{"formula": "Co2NiCu", "sg": "R3m", "case": "(11-20) surface plane, 6.2-Å-thick slab", "xc": "DFT (PBEsol)", "mean distance to the nearest neighbour [Å]": 2.363, "distance between the film's outermost nuclei [Å]": 4.917, "shortest distance between two atoms [Å]": 2.318}
{"formula": "Y2RhSi2", "sg": "P4/mbm", "case": "(100) surface, 9.7 Å film", "xc": "r2SCAN meta-GGA", "mean distance to the nearest neighbour [Å]": 2.673, "distance between the film's outermost nuclei [Å]": 8.748, "shortest distance between two atoms [Å]": 2.460}